Calculated properties

Within transition-state theory with Eckart tunneling on r²SCAN-D4//ωB97X-D3(BJ), the gas-phase protolysis NbF5 + HN(CH3)2 → Nb(N(CH3)2)F4 + HF (remark: the same calculation in ωB97M-V missed its lab check on rates; the pair may be trapped as a complex) is found to have a log₁₀ of the rate coefficient in cm³ molecule⁻¹ s⁻¹ at 100 °C in the high-pressure limit of -19.5, a log₁₀ of the rate coefficient in cm³ molecule⁻¹ s⁻¹ at 200 °C in the high-pressure limit of -18.2, a log₁₀ of the rate coefficient in cm³ molecule⁻¹ s⁻¹ at 300 °C in the high-pressure limit of -17.3 and a log₁₀ of the rate coefficient in cm³ molecule⁻¹ s⁻¹ at 400 °C in the high-pressure limit of -16.7.
Within transition-state theory with Eckart tunneling on ωB97M-V//ωB97X-D3(BJ), the gas-phase abstraction reaction of CoCl₂ with CH₃ to give CoCl and CH₃Cl (remark: not checked against measurements; part of the path wasn't followed, so the barrier may be higher) is found to have a log₁₀ of the rate coefficient in cm³ molecule⁻¹ s⁻¹ at 100 °C in the high-pressure limit of -14.9, a log₁₀ of the rate coefficient in cm³ molecule⁻¹ s⁻¹ at 200 °C in the high-pressure limit of -14.3, a log₁₀ of the rate coefficient in cm³ molecule⁻¹ s⁻¹ at 300 °C in the high-pressure limit of -14.0 and a log₁₀ of the rate coefficient in cm³ molecule⁻¹ s⁻¹ at 400 °C in the high-pressure limit of -13.8.